Simulation summary

* polar orthorhombic (Pca21) ZrO2 with N on 3.12% of the anion sites and compensating vacancies on 1.56% of the O sites, (001) film at -2% biaxial strain, Zr32O61N2 cell: r2SCAN+rVV10 (remark: not checked against measurements) unit-cell dimension a 5.161 angstrom, unit-cell dimension along the b axis 4.963 angstrom, c-axis lattice constant 5.172 angstrom
* reaction Ru(MeCp)2* + O* → Ru(MeCp)* + cyclo[C(CH3)(O)CHCHCHCH]* on Ru(0001): r2SCAN+rVV10//rev-vdW-DF2 (remark: the same calculation in rev-vdW-DF2 missed its lab check; only an estimate, as no saddle converged) barrier height from the separately adsorbed reactants 1.05 eV